Computed values

r²SCAN run on monoclinic Cd2Rb2SSe2 (C2/m, no. 12) finished: electron effective mass = 0.24 electron masses
LDA run on cubic F6ScZr (Fm-3m, no. 225) finished: density of states within about 0.2 eV of the Fermi level = 0.517 states/eV per atom
LDA (VWN) run on trigonal AsBaO6Os (P312, no. 149) (remark: not the ground state) finished: density of states within about 0.2 eV of the Fermi level = 0.655 states/eV per atom, spin polarisation near the Fermi level = 46.96 %, largest spin moment on one atom = 0.872 μB
DD-PBE0 run on Rb2PN5 (Fmmm) finished: calculated band gap = 4.99 eV